Computed values

We ran HSE06 on the (100) face of Hf₂Nb₃C₂N₃ (space group C2/m) (9.2 Å film) (remark: doubtful: it includes the strain energy of another functional's geometry) and found that its surface energy σ is 3.8 J/m^2. When the neutral point defect V_S in HfAg₃S₄ (space group P4̄3m) (32-atom cell) is calculated with r²SCAN, the electronic density of states near the Fermi level (within about 0.4 eV) is 0.503 states/eV per atom. When the (100) face of Pb₂SnS₃ (space group Immm) (6.2 Å film) is calculated with r²SCAN, the electron work function is 4.2 eV. We ran HSE06 on the (101̄0) face of Mg₆ZnIn₂ (space group P6̄2m) (21.0 Å film) (remark: doubtful: it includes the strain energy of another functional's geometry) and found that its surface energy σ is 0.6 J/m^2. We ran vdW-DF-cx on a sheet of TaMoS4 (space group Pmma) (2 layers) and found that its electronic density of states near the Fermi level (within about 0.2 eV) is 0.469 states/eV per atom. We ran LDA on the neutral point defect V_Ti (14-fold site) in Ti₂Al (space group P6₃/mmc) (36-atom cell) and found that its electronic density of states near the Fermi level (within about 0.4 eV) is 1.080 states/eV per atom. We ran v2-sregTM on V6GaPd (space group Pm-3) and found that its electronic density of states near the Fermi level (within about 0.4 eV) is 1.339 states/eV per atom. We ran LDA on the point defect Ga_Pb (site 4 of 4) in Pb₄Sn₂S₃Se₃ (space group P1) (1 in 8) (remark: doubtful: it includes the strain energy of another functional's geometry) and found that its substitutional energy is 0.6 eV. We ran HISS on the (010) face of AgInZrTe₃ (space group P2₁/m) (4.1 Å film) and found that its computed lowest direct band-gap energy E_dir is 1.861 eV. We ran r²SCAN on the (001) surface of Ni3Al (space group Pmmn) (12.8 Å film) and found that its surface energy σ is 2.1 J/m^2. We ran GGA-PBEsol on Te substituting for Cl in CsO3Cl (space group R3m) (1 in 7) and found that its computed widest DOS gap near the Fermi level E_F is 4.127 eV and its computed E_LUMO − E_HOMO is 0.468 eV. We ran GGA-PBEsol on Ta₃Ru₄Ga (space group C2/m) and found that its mean atomic volume is 15 A^3/atom. When the neutral point defect V_Sn (3-fold site) in Y₄Ni₂InSn₄ (space group P1̄) (33-atom cell, from the pure elements) is calculated with GGA-PBEsol, the energy of formation is 3.0 eV. We ran r2SCAN+rVV10 on a freestanding sheet of Zr₂SSe₃ (space group Pmn2₁) (4 layers) and found that its computed band gap E_g is 0.6 eV. We ran MACE-MPA-0 (machine-learned potential) on the (110) face of ZrMoO₄ (space group I4₁/amd) (7.0 Å film) and found that its surface energy σ is 1.0 J/m^2. When a film, in (101̄0) orientation, of CoNiGe (about 11 Å thick (on the ordered crystal's own axes)) is calculated with HSE06, the net magnetization is 0.6 Bohr magnetons per atom. We ran v2-sregTM on the point defect Ti_Sc in LaSc₂In₃ (space group P4/mmm) (1 in 8) and found that its electronic density of states near the Fermi level (within about 0.4 eV) is 0.819 states/eV per atom. When Fe substituting for Al (site 2 of 2) in In3AlAs4 (space group Cm) (1 in 6) is calculated with GGA-PBEsol (remark: doubtful: the moment doesn't fit the electron count, so bands are partly filled on this k-mesh), the total spin magnetic moment of the cell is 4.679 Bohr magnetons and the largest on-site spin moment is 3.279 Bohr magnetons. When the neutral point defect Sb_Ca (9-fold site) in Ca₃Cu₂Mn₂Sb₄ (space group P3̄m1) (33-atom cell) is calculated with PBEsol+DMFT, the maximum PM-phase persistent d-shell moment is 3.809 Bohr magnetons and the largest instantaneous d-shell moment m_inst is 3.907 Bohr magnetons. We ran HSE03 on the (112̄0) face of YPd₂Sb (space group P6₃/mmc) (11.3 Å film) and found that its computed band gap E_g is 0.0 eV. We ran r2SCAN+SOC on the (110) surface of VW2Si6 (space group I4/mmm) (6.7 Å film) and found that its electron work function is 4.3 eV. We ran GGA-PBEsol on the (110) surface of Mg2YAu (space group Cmcm) (12.1 Å film) and found that its electron work function is 3.8 eV. When a film, in (101̄1) orientation, of Ta₂W₃Mo₂ (about 11 Å thick (on the ordered crystal's own axes), with Ti for the outermost Ta) is calculated with GGA-PBEsol, the electron work function is 3.8 eV. We ran MS0 on the point defect N_O (next to 2 Al, 1 Mg and 1 Zn) in MgZnAl₄O₈ (space group R3m) (1 in 16) and found that its total spin magnetic moment of the cell is 0.999 Bohr magnetons and its largest on-site spin moment is 0.461 Bohr magnetons.